Simulation summary

compound  space group  theory  remark  result
TiWAl6  P4/mmm  EAM (force field)  doubtful: it relaxed to a cell whose proportions differ from the given one's by over 8%; without LO-TO splitting  top zone-centre optical mode 286 cm^-1
hexagonal Co₈FeCrNb₂  No. 186  PBE  -  maximum local spin moment 2.690 μ_B
trigonal ordered Hg₀.₂₅Zn₀.₇₅S  No. 156  PBE  -  enthalpy of formation -0.60 eV/atom
hexagonal RhHfGe  No. 189  PBE  -  DOS within ~0.2 eV of E_F 0.641 states/eV per atom
tetragonal Zn₂BNbAs₄  No. 82  PET-MAD-S 1.6 (machine-learned potential)  -  bulk modulus B 76 GPa
monoclinic SiCO₄  No. 5  PBE  doubtful  directionally averaged hole effective mass (harmonic mean) 4.215 m_e
monoclinic ordered Sc₀.₇₅In₀.₂₅N  No. 15  r2SCAN  -  density 5.388 g cm⁻³; average nearest-neighbor distance ⟨d_NN⟩ 2.232 Å; a 11.12 Å; lattice parameter b 6.440 Å; c lattice constant 5.580 Å; lattice parameter β (conventional cell) 109.4 °
tetragonal Al₂TiLaO₆  No. 123  MACE-MPA-0 (machine-learned potential)  -  elastic modulus C44 96.38 GPa